Simulation summary

tetragonal LiUN2 (space group I41/amd), (001) facet, 13.8-Å-thick slab; PBEsol+D3(BJ) (remark: doubtful: it includes the strain energy of another functional's geometry); E_surf 1.39 J m-2
monoclinic CoNi2Sn4 (space group C2/m), (110) facet, 7.6-Å-thick slab; GAM (remark: doubtful: it includes the strain energy of another functional's geometry); E_surf 1.00 J m-2